Computed values

DFT-PBEsol predicts that a (110) slab of orthorhombic Si4TaTi (space group F222, orthorhombic) (8.3 Å film) has a WF of 4.29 eV.

DFT-PBEsol gives a (110) slab of tetragonal Al5IrNi2Ru2 (space group P4mm, tetragonal) (6.3 Å film) a WF of 4.87 eV.

DFT-PBEsol gives the (010) surface of CoPtAl2 (space group Pmc21) (5.2 Å film) a WF of 4.28 eV.

Measurements on the (110) surface of Ta (Im-3m) find a work function of 4.8 eV (bcc, single crystal, (110) face, thermionic emission). DFT-PBEsol gives the (110) surface of Ta (space group Im-3m) (20.9 Å film) a WF of 4.84 eV.

DFT-r2SCAN predicts that a (010) slab of orthorhombic Co5Fe6Ni (space group Cmmm, orthorhombic) (11.9 Å film) has a WF of 4.89 eV.

Measurements on CuO (tenorite, C2/c) find a work function of 5.3 eV. DFT-PBEsol gives the (101) surface of CuO (space group P42/mmc) (10.3 Å film) a WF of 5.51 eV.

DFT-PBE gives a (100)-oriented film of Al2Cu (about 13 Å thick) a WF of 4.24 eV.

In experiments on NTa (phase not stated), the work function is 4.3 eV (film, approximate, gate metal). DFT-r2SCAN predicts that a (11-20) slab of hexagonal NTa (space group P-6m2, hexagonal) (5.8 Å film) has a WF of 4.53 eV.

DFT-PBEsol gives a (001) slab of orthorhombic ordered W0.5Mo0.5 (space group Imma, orthorhombic) (9.0 Å film) a WF of 4.81 eV.

Experiment gives CSi (phase not stated) a work function of 3.5 eV (apparent (Richardson) work function, thermionic emission). optB86b-vdW predicts that a (100) slab of orthorhombic CSi (space group Ama2, orthorhombic) (4.3 Å film) has a WF of 4.96 eV.

DFT-r2SCAN predicts that a (110) slab of orthorhombic B2CoFe3 (space group Fmm2, orthorhombic) (5.4 Å film) has a WF of 4.08 eV.

DFT-r2SCAN gives a (110) slab of cubic HNi (space group Fm-3m, cubic) (3.9 Å film) a WF of 4.36 eV.